Calculated properties

Crystal & System & Theory & Remark & Result \\
\hline
non-crystalline HfO$_2$ with 6.7 surface OH groups per square nanometer & reaction O-H* + APTES → O-Si(OEt)2(C3H8N)* + EtOH (APTES = (3-aminopropyl)triethoxysilane), A = 1.19 nm² per cell & HSE06-D3(BJ)//r2SCAN+rVV10 & r2SCAN+rVV10 missed its lab check on barriers; one patch of a glass that a learned potential made & E$_a$ from the adsorbed state 1.04 eV; apparent barrier (transition state vs. separated reactants) -1.21 eV \\
GaAs(110), with one OH on each top Ga and one H on each top As & etch step *Ga + *OH + HF(g) + HF(g) → *Ga-F + HF(g) + H2O(g) (HF turning OH into H2O, with a second HF as the proton's relay), surface area of 1.35 nm² per cell & r2SCAN+rVV10 & the surface is metastable, as it has a lower form & QTAIM charge of the reacting Ga atom in the transition state 1.11 e; QTAIM charge of the reacting O atom in the transition state -1.30 e \\
dissociative ionization of gaseous GeHF$_3$ into GeF$_3$ + H⁺ + 2 e⁻ by electron impact & - & PBE0-D3(BJ)//ωB97X-D3(BJ) & not checked against measurements & 0 K thermochemical threshold energy 17.11 eV \\
gas-phase dissociative electron attachment e⁻ + Sn(NMe2)3 → Sn(NMe2)2 + NMe2⁻ & - & B2GP-PLYP-D3(BJ)//ωB97X-D3(BJ) & not checked against measurements & 0 K thermochemical threshold energy 0.32 eV \\